Calculated properties

CdZnS2 [#115], on the lattice of CdZnSe2; MS2; directional harmonic mean hole mass ⟨1/m_h*⟩⁻¹ 0.351 mₑ